DFT results

According to PBEsol, a Pb atom occupying a Fe lattice site in FeIr₃ in Pm3̄m (1 of 8 replaced) has a density of states within about 0.4 eV of the Fermi energy of 1.157 states/eV per atom, a spin polarization around the Fermi energy of 20.34 %, a total magnetic moment per cell of 19.65 Bohr magnetons and a largest atomic spin magnetic moment of 2.608 Bohr magnetons.
According to r²SCAN+rVV10+SOC, an Ag atom occupying a Ru lattice site in Mo₂Ru₃Ni₃ in P6̄m2 (1 of 9 replaced) (remark: doubtful: it includes the strain energy of another functional's geometry) has a substitution energy E_sub of 1.52 eV.
According to HSE06, a Ga atom occupying a Sn lattice site in SnGe₃O₈ in P2/m (1 of 4 replaced) has a calculated ε(lowest unoccupied) − ε(highest occupied) of 0.000 eV.
According to PBEsol, the CaZnP (001) surface in C2/m (18.8-Å-thick slab) has a calculated E_gap of 0.79 eV.
At the HSE06 level, CsAsH₂ in Cm shows a minimum interatomic distance of 1.528 Å.
According to vdW-DF3-opt1, the NiAgCu₂Al₆ (112̄0) surface in P3m1 (8.3-Å-thick slab) has an electron work function of 4.74 eV.
At the r2SCAN level, a neutral missing Ag atom in Zr₅AgSn₃ in P6₃/mcm (calculated in a cell of 36 atoms) shows a mean radial displacement of the defect's first coordination shell (positive outward) of -0.135 Å and a largest atomic shift in the host crystal of 0.244 Å.
According to r2SCAN, In substituting for Al in MoCuAl4 in I4/mmm (1 in 16) has a unit-cell parameter a of 6.211 Å, a c-axis lattice parameter of 5.535 Å, an average distance from the dopant site to its 10 nearest neighbors of 2.898 Å and a volume change per atom of 1.612 %.
At the MACE-MPA-0 (machine-learned potential) level, Pd₃Zn₂O₈ in C2/m shows an isotropic shear modulus μ (Hill approximation) of 37.38 GPa, an E_VRH of 101.8 GPa, a Voigt-Reuss-Hill Poisson ratio ν_VRH of 0.361, a polycrystalline longitudinal sound velocity of 5.241 km/s, a transverse wave speed c_T in a polycrystalline solid of 2.441 km/s and a Debye temperature Θ_D from the average sound velocity of 359.8 K.
According to LDA, the Sr₂CaP₄ (010) surface in Fdd2 (4.3-Å-thick slab) has a VBM depth below vacuum of 3.42 eV.
At the r2SCAN level, F substituting for N (site 1 of 2) in Zr3CN2 in P-6m2 (1 in 12) (remark: doubtful: the average over energy may be far from the value at the Fermi level itself, and can even change the other way) shows a density of states within about 0.4 eV of the Fermi energy of 0.257 states/eV per atom.
At the r²SCAN+D3(BJ) level, a neutral missing Al atom (site 5 of 6) in Al₈P₇As in Amm2 (32-atom cell, chemical potentials of the pure elements) (remark: doubtful: the cell, or its vacuum, may be too small for this result) shows a ΔE_f of 4.81 eV.
According to HSE06, Ti2SnN in P63/mmc (remark: doubtful: it includes the strain energy of another functional's geometry) has a ΔE_f of -1.13 eV/atom.
At the WC level, the (010) surface of WRh2 in Pnma (4.3 Å film) (remark: doubtful: it includes the strain energy of another functional's geometry) shows a γ_surf of 2.88 J/m2.
At the r2SCAN level, an In atom occupying an Al lattice site (site 2 of 2) in MgZr₁₂Al₃ in P4/mmm (1 of 6 replaced) shows a density of states within about 0.4 eV of the Fermi energy of 0.852 states/eV per atom.
According to r2SCAN, Cd₃ZnS₃Se in Cm has a calculated E_gap of 1.42 eV.
According to optB88-vdW, TlInZrBr₆ in R3 has a ΔE_f of -1.60 eV/atom.
At the r²SCAN+SOC level, neutral interstitial C in HfZr₃P₄ in Pm3̄m (calculated in a cell of 32 atoms) shows a density of states within about 0.4 eV of the Fermi energy of 0.413 states/eV per atom.
According to HSE06, a vanadium atom occupying a Nb lattice site in Nb₄BSi in P4/mcc (1 of 16 replaced) (remark: doubtful: the cells may differ in a second way, such as a distortion that only some of them made, so their differences needn't come from the stated change) has a substitution energy E_sub of 0.37 eV.
According to HSE06, the LaPd₂GaGe (100) surface in P4/nmm (4.3-Å-thick slab) has an electron work function of 3.75 eV.
At the r²SCAN0 level, Ca2LaInSe4 in P2/m shows an average volume per atom of 28.5 Å^3/atom.
At the optB88-vdW level, the (101) surface of KGaPo2 in I4/mcm (8.2 Å film) shows a CBM depth below vacuum of 3.37 eV.
At the PBEsol level, a Pb atom occupying a Bi lattice site (3-fold site) in Bi₄As₃ in R3̄m (1 of 16 replaced) shows a substitution energy E_sub of -0.12 eV.
At the LDA level, LaAuGa₅ in P4/mmm shows a density of states within about 0.4 eV of the Fermi energy of 0.413 states/eV per atom.